Task: estimate the HSE06+D3(BJ)//r²SCAN+rVV10 result for Sn_4/ZnO(10-10) (wurtzite, bare surface) (most stable configuration found, no reaction with the surface) (remark: the same calculation in r2SCAN+rVV10 missed its lab check).
Answer: E_bind per atom, free-atom reference (positive = stable) 3.24 eV and E_2 + E_2 − E_N (adsorbed clusters, N the total number of atoms) 1.39 eV